DFT results

At the HSE06-D3(BJ)//r2SCAN+rVV10 with a CCSD(T) cluster correction level, the etch step (*O)(*Si)(*SiF)SiF + HF(g) → (*O)(*Si)SiF2 + *SiHF (HF breaking the Si-Si dimer bond; O inserted in one of its back bonds) on Si(100)-(2×1), with one F on each dimer atom (1.18 nm² cell) (remark: not checked against measurements) shows an E_ads = E(surface + reactant) − E(surface) − E(reactant) of -0.28 eV and an energy change on forming the product from the separated reactants of -1.99 eV.